Simulation summary

With r²SCAN+rVV10, we obtain for Ca2PdH5 (Immm) a range of the plasma energy ħω_p over all directions (highest minus lowest) of 5.59 eV. Calculations on Sn2MoS2 (P-6m2) with r²SCAN+rVV10 yield a range of the plasma energy ħω_p over all directions (highest minus lowest) of 6.88 eV. With r²SCAN+rVV10, we obtain for Cs3In4Bi4 (I4/mmm) a range of the plasma energy ħω_p over all directions (highest minus lowest) of 3.84 eV. With r²SCAN+rVV10, we obtain for Tl4Sr5I2 (#139) a range of the plasma energy ħω_p over all directions (highest minus lowest) of 4.63 eV. Calculations on Ni5Sr2Si3 (#164) with r²SCAN+rVV10 yield a range of the plasma energy ħω_p over all directions (highest minus lowest) of 5.95 eV. With r²SCAN+rVV10, we obtain for Bi2Pd3KTe2 (#164) a range of the plasma energy ħω_p over all directions (highest minus lowest) of 2.98 eV. Calculations on AuPd2K3H7 (#47) with r²SCAN+rVV10 yield a range of the plasma energy ħω_p over all directions (highest minus lowest) of 6.72 eV. With PBEsol, we obtain for Pd2Ca3H7 (#139) a range of the plasma energy ħω_p over all directions (highest minus lowest) of 4.81 eV. Calculations on SrInI (P-3m1) with r²SCAN+rVV10 yield a range of the plasma energy ħω_p over all directions (highest minus lowest) of 1.89 eV. With r²SCAN+rVV10, we obtain for Sr5In4N2 (Immm) a range of the plasma energy ħω_p over all directions (highest minus lowest) of 4.64 eV.